orthorhombic SnTi3 by PBE => formation energy -0.3 eV/atom
CrAl3Zn2S8 (R-3m) by PET-OMat-S (machine-learned potential) => formation energy -1.0 eV/atom
GeCo (Pm-3m) by PBE (remark: doubtful) => formation energy 0.0 eV/atom
ZnNiLa (P-62m) by PBEsol => formation energy -0.4 eV/atom
Zn4TeSe2S (P-42m) by SevenNet-l3i5 (machine-learned potential) => formation energy -0.7 eV/atom
CsCl-type CsI by PET-OMat-S (machine-learned potential) => formation energy -1.6 eV/atom; vs experimental value: formation enthalpy = -342 kJ/mol (298 K)
Cd3ZnTeSSe2 (Cm) by MACE-MPA-0+D3(BJ) (machine-learned potential) => formation energy -0.5 eV/atom
SnSi3C4 (P-43m) by PET-MAD-S 1.6 (machine-learned potential) => formation energy 0.0 eV/atom
W4S3O5 (Cm), sheet, 1-layer-thick film by r2SCAN+rVV10 => formation energy -1.6 eV/atom
CrSiTe3 (R-3) by PET-OMat-S+D3(BJ) (machine-learned potential) => formation energy -0.2 eV/atom
YScTaNbO8 (P2) by PBE (remark: doubtful: it includes the strain energy of another functional's geometry) => formation energy -3.1 eV/atom
ZnHg2Te2S (Cm) by PET-MAD-S 1.6 (machine-learned potential) => formation energy -0.4 eV/atom
CrVCl6, sheet by MACE-MPA-0 (machine-learned potential) => formation energy -1.3 eV/atom
Ta3ZrHf2N6 (P-62m) by PET-OMAD-S (machine-learned potential) => formation energy -1.6 eV/atom
PrCd2Mg (Fm-3m) by PBE => formation energy -0.3 eV/atom
Cd5S2Se2Te (I-4m2) by PBE+D3 (remark: doubtful: it includes the strain energy of another functional's geometry) => formation energy -0.6 eV/atom
Al3YN4 (Cm) by PET-OMAD-S (machine-learned potential) => formation energy -1.3 eV/atom
NiAl (C2/m) by vdW-DF-C09 (remark: doubtful: it includes the strain energy of another functional's geometry) => formation energy -0.4 eV/atom; vs experimental value: NiAl (Pm-3m): formation enthalpy = -118 kJ/mol
TiHfS4 (Pc) by r²SCAN (remark: doubtful: it includes the strain energy of another functional's geometry) => formation energy -1.5 eV/atom
Al2NiTi3ZrHf2 (Pm) by SCAN (remark: doubtful: it includes the strain energy of another functional's geometry) => formation energy -0.3 eV/atom
Ge2SnN4 (Pm) by MACE-MPA-0 (machine-learned potential) => formation energy 0.0 eV/atom
MgZnI4 (P2/m) by r2SCAN+D3(BJ) => formation energy -1.1 eV/atom
TiZrSi2 (P2_1/m) by PBEsol => formation energy -0.9 eV/atom
Pb3SSeTe (P3m1) by PW91 (remark: doubtful: it includes the strain energy of another functional's geometry) => formation energy -0.5 eV/atom
ThCr2Si2-type Pd2LaAs2 by LDA => formation energy -0.9 eV/atom
Al2CS (R3m) by PBEsol (remark: doubtful: it includes the strain energy of another functional's geometry) => formation energy -0.4 eV/atom
P-AuBr, sheet, 1-layer-thick film by LDA (remark: doubtful: it includes the strain energy of another functional's geometry) => formation energy -0.2 eV/atom
CuO (P4_2/mmc) by PBE+D3(BJ) (remark: doubtful: it includes the strain energy of another functional's geometry) => formation energy -0.6 eV/atom; vs experimental value: CuO (monoclinic, C2/c): formation enthalpy = -155.2 kJ/mol, or -0.8043 eV/atom (298 K)
Ge8Te5Se3, sheet by PET-OMAD-S (machine-learned potential) => formation energy -0.1 eV/atom
NbSSe (R3m), sheet, 1-layer-thick film by rev-vdW-DF2 => formation energy -1.0 eV/atom
BiIn7 (P-6m2) by PBE+D3 (remark: doubtful: it includes the strain energy of another functional's geometry) => formation energy 0.0 eV/atom
W3NbS8 (Cm) by rev-vdW-DF2 => formation energy -1.0 eV/atom